Simulation summary

chalcopyrite lithium selenogallate was studied in DFT (PBEsol), where its bulk elastic modulus equals 39 GPa. Within PET-OMAD-S (machine-learned potential), Ag4Cd2SnGeS8 (Pm) is found to have a bulk elastic modulus of 59 GPa. KRuTeO6 (P312) was studied in SevenNet-0 (machine-learned potential) (remark: not the ground state), where its bulk elastic modulus equals 45 GPa. Within DFT (PBEsol), Ag<sub>2</sub>HgGeSSe<sub>3</sub> (Cm) is found to have a bulk elastic modulus of 52 GPa. Nb<sub>3</sub>WMo<sub>8</sub> (Immm) was studied in DFT (PBEsol), where its bulk elastic modulus equals 259 GPa. Hf<sub>4</sub>Ti<sub>2</sub>PdSb (Pm) was studied in PET-OMat-S (machine-learned potential), where its bulk elastic modulus equals 113 GPa. IrPdPtAgO<sub>6</sub> (R3) was studied in HSE06 hybrid DFT, where its bulk elastic modulus equals 189 GPa. Within PET-OMAD-S (machine-learned potential), BaCa<sub>4</sub>Zn (P4/mmm) is found to have a bulk elastic modulus of 18 GPa.